DFT results

- Ac1 I1 Pt1, Br dopant on an I site (BrI) in a sheet, 25% Br: PBEsol (remark: doubtful) ionization potential (IP) 4.7 eV
- TlGaO2 (Ima2), (010) surface, 12.0 Å film: HISS ionization potential (IP) 5.6 eV
- Ge1 Hg1 Te4 Tl2 (I-42m), (100) surface plane, 12.5 Å film: HISS ionization potential (IP) 5.7 eV
- Be1 Cd1 Se2 (Pmn2_1), (100) surface plane, 11.7 Å film: mTASK ionization potential (IP) 6.1 eV
- Mo3 S9 Se1 W2, free-standing 2D crystal: optPBE-vdW (remark: doubtful) ionization potential (IP) 5.9 eV
- Ge4 S2 Se1 Te1 (P2_1/m), (010) surface plane, 5.9 Å film: PBEsol ionization potential (IP) 4.8 eV
- Ag1 O1 Se1 Y1 (R-3m), (11-20) surface plane, 5.9 Å film: HSE06 (remark: doubtful: the cells may differ in a second way, such as a distortion that only some of them made, so their differences needn't come from the stated change) ionization potential (IP) 5.3 eV
- Ca2CdO3, (001) film, about 10 Å thick ({110} on the underlying cubic axes), with Sr for the outermost Ca: HSEsol ionization potential (IP) 3.4 eV